Computed values

[DFT (LDA)] ordered Ga0.8Al0.2P0.4As0.6 in P1, neutral phosphorus vacancy (VP) (next to 4 Ga), 30-atom cell, from the pure elements (remark: doubtful: it includes the strain energy of another functional's geometry): defect formation energy = 3.4 eV
[DFT-PBEsol] Sc2PdGa3 in P63/mmc, neutral scandium vacancy (VSc), 36-atom cell, from the pure elements: defect formation energy = 2.0 eV
[DFT-PBEsol] Hf3Co8Cu in R3m, neutral cobalt vacancy (VCo) (site 4 of 4), 36-atom cell, from the pure elements: defect formation energy = 1.8 eV
[DFT-PBEsol] Hf2Zr2MoC5 in R3m, neutral Hf-on-Zr antisite (site 1 of 2), 30-atom cell, from the pure elements (remark: doubtful: the cells may differ in a second way, such as a distortion that only some of them made, so their differences needn't come from the stated change): defect formation energy = -0.1 eV
[SOGGA11] Mn2Fe3Ni5 in P2/m, neutral Mn vacancy, 30-atom cell, from the pure elements (remark: doubtful: it includes the strain energy of another functional's geometry): defect formation energy = 0.4 eV
[SOGGA] HfPt6Cu in P4/mmm, neutral hafnium vacancy (VHf), 32-atom cell, from the pure elements (remark: doubtful: it includes the strain energy of another functional's geometry): defect formation energy = 6.3 eV
[DFT-PBEsol] ordered Sn0.0625Si0.9375 in P3m1, neutral silicon vacancy (VSi) (site 2 of 15), 64-atom cell, Sn-rich: defect formation energy = 0.6 eV
[DFT-HSE06] CrIr5 in Amm2, neutral chromium-on-iridium antisite (CrIr) (site 1 of 5), 36-atom cell, Cr-rich (remark: doubtful: it includes the strain energy of another functional's geometry): defect formation energy = 0.6 eV
[DFT-r2SCAN] ordered CdS0.875Se0.125 in Pmm2, neutral cadmium vacancy (VCd) (site 1 of 6), 32-atom cell, from the pure elements: defect formation energy = 4.4 eV
[PET-MAD-S 1.6 (machine-learned potential)] Mg4Ta3TiN8 in R-3m, neutral nitrogen vacancy (VN) (next to 3 Mg, 2 Ta and 1 Ti), 32-atom cell, from the pure elements: defect formation energy = 3.7 eV
[optB88-vdW] Sc2Rh5P2 in P4/mmm, neutral boron interstitial (B_{i}), 36-atom cell, from the pure elements (remark: doubtful: it includes the strain energy of another functional's geometry): defect formation energy = 1.0 eV
[MS0] HfIr4Al3 in P4/mmm, neutral aluminum-on-hafnium antisite (AlHf), 32-atom cell, from the pure elements (remark: doubtful: it includes the strain energy of another functional's geometry): defect formation energy = 0.6 eV
[DFT-r2SCAN] La5Sb3Br in P63/mcm, neutral hydrogen interstitial (H_{i}), 36-atom cell, from the pure elements: defect formation energy = -0.2 eV
[DFT-r2SCAN] MgHf4S8 in C2/m, neutral magnesium-on-hafnium antisite (MgHf) (site 1 of 2), 26-atom cell, from the pure elements: defect formation energy = 0.6 eV
[DFT-PBEsol] WC-type ZrSe, neutral hydrogen interstitial (H_{i}), 54-atom cell, Se-rich: defect formation energy = -0.3 eV
[DFT-HSE06] Pb4SSe3 in Pmm2, neutral Cu interstitial, 32-atom cell, from the pure elements (remark: doubtful: it includes the strain energy of another functional's geometry): defect formation energy = 1.2 eV
[DFT-HSE06] Ba3MnNb2O9 in P-3m1, neutral niobium vacancy (VNb), 30-atom cell, from the pure elements (remark: doubtful: it includes the strain energy of another functional's geometry): defect formation energy = 11.7 eV
[DFT (LDA)] Sb4Te2Se in C2/m, neutral Te vacancy (site 1 of 2), 42-atom cell, from the pure elements (remark: doubtful: it includes the strain energy of another functional's geometry): defect formation energy = 1.7 eV
[DFT-PBEsol] Be17Hf2 in R-3m, neutral hafnium vacancy (VHf), 38-atom cell, Be-rich: defect formation energy = 2.6 eV
[r2SCAN+SOC] Ru3CoAl4 in P4/mmm, neutral Ru vacancy (8-fold site), 32-atom cell, from the pure elements: defect formation energy = 1.5 eV
[DFT-r2SCAN] Sn3Ge4S3Te4 in Cm, neutral S-on-Te antisite (site 3 of 4), 42-atom cell, from the pure elements: defect formation energy = -0.3 eV
[DFT-HSE06] Zn2CdTe3 in Cmc21, neutral zinc vacancy (VZn), 36-atom cell, from the pure elements (remark: doubtful: it includes the strain energy of another functional's geometry): defect formation energy = 3.3 eV
[AM05] TiRuIrSn in I-4m2, neutral ruthenium-on-tin antisite (RuSn), 32-atom cell, from the pure elements (remark: doubtful: it includes the strain energy of another functional's geometry): defect formation energy = 1.4 eV
[DFT-PBEsol] HfRu2FeC in P4/mmm, neutral ruthenium vacancy (VRu), 30-atom cell, from the pure elements (remark: doubtful): defect formation energy = 1.5 eV